First-principles data

compound; system; method; remark; result
amorphous InGaZnO₄ with a surface OH density of 6.9 nm⁻²; "band of the antisymmetric Si-Cl stretch of Cl bonded to Si (3 modes per cell) at the reacting site before the step O-H* + O-Si(SiCl3)Cl2* → (O)2Si(SiCl3)Cl* + HCl (earlier: Si2Cl6 binds at O-H and loses Cl as HCl; SiCl3 = trichlorosilyl), slab model with a cell area of 1.2 nm²"; r2SCAN+rVV10; one small patch, and a learned potential made the glass; "mean length of the stretching bonds 2.051 Å; Cartesian force constant between the bond's two atoms (along the bond) 14.4 eV/Å²; share of the named motion in the band 78 %"
hydroxylated (101) face of α-cristobalite SiO₂ with 4.9 OH nm⁻² present as single silanols; "band of the Si-O stretch of OH bonded to Si (mixed with the bend of OH bonded to Si; motion of the slab's own bonds; the lower in wavenumber of 2 such; one mode per cell) at the reacting site before the step Zr-O-H* + HfCl4 → Zr-O-HfCl3* + HCl (earlier: ZrCl4 binds at O-H and loses Cl as HCl, then H2O replaces the grafted group's Cl with OH, releasing HCl (three times)), slab model with a cell area of 1.6 nm²"; PBEsol; -; mean length of the stretching bonds 1.638 Å